Computed values

According to CHGNet 0.3.0 (machine-learned potential), AuCu4Er in F-43m, No. 216 ((001) biaxial strain, ε = -1.2%) has an atomic volume of 15 Å3/atom.